At the r²SCAN level, Co5Ni3 [#65] (uniaxial [100] strain of +1.5%) shows a volume of 10.7 Å³/atom. According to MACE-MPA-0 (machine-learned potential), YFeGa [P4/nmm] has a volume of 19.1 Å³/atom.